Calculated properties

Compound & Space group & Theory & Computed E_gap [eV] \\
\hline
tetragonal TiPtS4 & I4_1md, No. 109 & hybrid DFT (HSE06) & 0.00 \\